We ran r2SCAN on an O vacancy near the interface of SiO2 on the polar faces of 4H-SiC (1.2 Å into the amorphous SiO2 from interface 2, the C face, (000-1), of 4H-SiC against SiO2, total charge 0, reaction: among the atoms of Si-Si + H2, a step that breaks H-H and forms Si-H and Si-H) (remark: one path at one site in one model; a more direct path may be much lower; not checked against measurements) and found that its forward reaction barrier is 0.82 eV and its reverse activation energy is 2.84 eV.